According to r²SCAN+rVV10, monoclinic (P21/c) ZrO2 with Ge on 3.12% of the cation sites and uncompensated vacancies on 1.56% of the O sites (stress-free, one quasi-random Zr31GeO63 cell) has a monoclinic β angle of 99.0 ° and a volume per cation of 35.11 Å^3.

At the B2GP-PLYP-D3(BJ)//ωB97X-D3(BJ) level, the gas-phase dissociative electron attachment e⁻ + B(SiMe3)Cl2 → B(SiMe3)Cl + Cl⁻ (remark: not checked against measurements) shows a thermochemical reaction threshold ΔE(0 K) of 1.54 eV.

At the r²SCAN with spin–orbit coupling level, orthorhombic LuGe₂ (space group Cmcm) (remark: not checked against measurements) shows a G/A (ballistic) across (111) of 0.631 ×10¹⁵ S/m² and a ⟨G/A⟩ in the ballistic limit, averaged over all plane normals of 0.575 ×10¹⁵ S/m².

At the harmonic transition-state theory on RPBE//rev-vdW-DF2 level, the surface reaction SiI₃CH₂CHCH₂(a) → CH₂CHCH₂(a) + SiI₃(a) over Si-terminated PtSi(011) (axes b < a < c) (remark: a pose with a barely broken bond is lower; a much lower path may exist; only an estimate, as no saddle converged) shows a common logarithm of the rate constant of the back reaction in s⁻¹ per site, at 300 °C and unit coverages of -3.3.

According to r²SCAN on HSE06 geometries, a C interstitial paired with a substitutional Pt dopant in Si (charge -1, spin 1/2, about Cs symmetry, nucleus: Si with 4 Si at 2.34 to 2.36 Å, 5.27 Å from the atom with the most spin, mean of 2 alike) (remark: the isotropic part lacks core polarization) has a ²⁹Si a_iso of -14.9 MHz and an anisotropic ²⁹Si hyperfine constant b (A∥ = a + 2b) of -1.48 MHz.

According to LAK on r²SCAN geometries, a Zn atom (bonded to 4 O at 1.97 to 1.99 Å) in a-InGaZnO₄ (cooling rate 3 K/ps) (defect-free, quenched sample 1) (remark: such values missed their lab check; a learned potential made the glass) has a ⁶⁷Zn quadrupolar coupling constant C_Q of -17.8 MHz.

At the PBEsol ΔSCF on r²SCAN+rVV10 geometries level, a surface Ru atom (bonded to 6 Al and 4 Ru, and to 2 C of the adsorbate; 0.2 Å above the adsorbate-free surface's top heavy atom) beside intact adsorbed thiophene on clean RuAl(110) (coverage 1.00 per nm²) (remark: its lab check passed, but had no case like this; at best metastable, as a reacted form is lower) shows a ΔE_B(Ru 3d5/2) relative to the substrate line of 0.28 eV.

At the HSE06-D3//r²SCAN+rVV10 level, AlHMe2 adsorbed on hydroxylated anatase TiO2(001), with 4.7 terminal OH per nm² (coverage 0.78 per nm², reacted: split into AlCH3 (on O) and CH4 (unbound), 1 Al-H and 1 Al-C bonds opened and 1 C-H bond formed) (remark: not checked against measurements; electrons probably enter the slab's conduction band, so it's sensitive to the cell and method; the real surface's reconstruction is left out; counts from the monomer, though the vapour can be largely dimers; other products may be lower) shows a reactive adsorption energy relative to the gas-phase molecule (negative = exothermic) of -2.33 eV.

At the ωB97M-V//ωB97X-D3(BJ) level, gaseous Bi(NH2) (name: amidobismuth) shows a weight of Bi-centered 6p orbitals in the vertical-ionization hole orbital of 83 %, a weight of N-centered 2p orbitals in the vertical-ionization hole orbital of 15 % and a root-mean-square (RMS) radius of the orbital from which the electron is removed in vertical ionization of 1.8 Å.

According to r²SCAN+rVV10, Al-doped tetragonal (P42/nmc) Hf₀.₅Zr₀.₅O₂ with Al on 12.5% of cation sites and compensating vacancies on 3.12% of O sites (clamped to the polar phase's (001) plane at 0% biaxial strain, in its own lowest orientation, one quasi-random Hf14Zr14Al4O62 cell) (remark: this method missed its lab check; the tetragonal cell is distorted, and is tetragonal only on average) has a direction-averaged clamped-strain static permittivity of 25.3, a static κ normal to the film at fixed strain, in-plane fourfold axis of 28.6, a minimum principal value of the static relative permittivity tensor at fixed strain of 20.9, an intermediate principal static κ at fixed strain of 25.8 and a largest principal static dielectric constant at fixed strain of 29.3.

According to transition-state theory on rev-vdW-DF2//r²SCAN+rVV10, the reaction O-H* + Ru(cymene)(chd) → O-Ru(chd)(cymene·H)* (Ru(cymene)(chd) = (1,3-cyclohexadiene)(p-cymene)ruthenium) on amorphous SiO₂ film surface with an areal OH density of 4.1/nm² (1.45 nm² cell, gas at 10 Pa) (remark: this method missed its lab check on sticking probabilities; a lower path may exist; one patch of a glass that a learned potential made; the adsorbed and transition states count from slightly different forms of the surface; the reference surface relaxed to a lower form; the slab has a lower form; with estimated vibrations) has a base-10 logarithm of the unimolecular rate constant from the adsorbed state in s⁻¹ at 250 °C of 0.5.

At the transition-state theory on r²SCAN+rVV10 level, the reaction MoO2(acac)2 → MoO2(acac)2* (between the inhibitors; MoO2(acac)2 = bis(acetylacetonato)dioxomolybdenum) at a full inhibitor layer of bis(dimethylamino)dimethylsilane (bound by SiMe2(NMe2)2 → SiC6H17N2* + ½ H2; 2.0 per nm²) on clean Mo(110) surface (1.54 nm² cell, gas at 10 Pa) (remark: not checked against measurements; from a constrained structure, not a true saddle; the adsorbed precursor is ionized, so this holds only at about one per cell; the inhibitors move aside, over an unknown barrier; the top may be a constrained point on the way into the layer; with estimated vibrations) shows a log10(ν / s⁻¹) of the reaction out of the adsorbed state at 250 °C of 12.1 and a base-10 logarithm of the unimolecular rate constant from the adsorbed state in s⁻¹ at 250 °C of 0.8.